Calculated properties

Within r2SCAN, an O atom (bonded to 1 In, 1 Ga and 1 Zn; 3.09 Å from the defect) at interstitial H (charge +1; as a hydroxyl; nearest metals Zn at 2.3 Å, Ga at 2.4 Å, Zn at 2.8 Å, In at 3.0 Å and Ga at 3.1 Å) in InGaZnO4 (amorphous) (remark: not checked against measurements; a learned potential made the glass; the structure isn't a minimum in HSE06; includes a lasting rearrangement of the glass; without the cell's charged background, about 0.2 eV higher per unit of positive charge; with the core hole its sign may differ) is found to have an initial-state O 1s binding-energy shift (relative to its element's mean in the defect-free film) of 0.07 eV and an initial-state O 1s binding-energy shift (relative to the same atom without the defect) of 0.14 eV.